crystal  symmetry  system  theory  remark  result
HfZrO4  P-1, #2  Cu_i center, alloy with ordered site occupancies  DFT (r2SCAN)  -  QTAIM charge of the Cu atom with the defect in the +3 charge state 1.21 e; QTAIM charge of the Cu atom with the defect in the +2 charge state 1.06 e; QTAIM charge of the Cu atom with the defect in the +1 charge state 0.65 e; QTAIM charge of the Cu atom with the defect in the -1 charge state 0.02 e
diamond cubic Si  Fd-3m  Cu on Si's site  DFT (r2SCAN)  may be far off, from a poor partition  QTAIM charge of the Cu atom with the defect in the 0 charge state -0.37 e; QTAIM charge of the Cu atom with the defect in the -1 charge state -0.44 e; QTAIM charge of the Cu atom with the defect in the -2 charge state -0.46 e
trigonal Te  -  Cu_i center  r2SCAN+rVV10  -  QTAIM charge of the Cu atom with the defect in the +1 charge state 0.25 e
anatase TiO2  -  Cu_Ti center  DFT (r2SCAN)  this charge state isn't settled  QTAIM charge of the Cu atom with the defect in the +3 charge state 1.55 e; QTAIM charge of the Cu atom with the defect in the +2 charge state 1.41 e; QTAIM charge of the Cu atom with the defect in the -1 charge state 1.54 e; QTAIM charge of the Cu atom with the defect in the -2 charge state 1.30 e; QTAIM charge of the Cu atom with the defect in the -3 charge state 1.02 e